First-principles data

Calculations on Ba2HfPbO6 (Cmmm) (on the lattice of Sr2HfPbO6) with r²SCAN yield a theoretical smallest direct gap of 1.581 eV.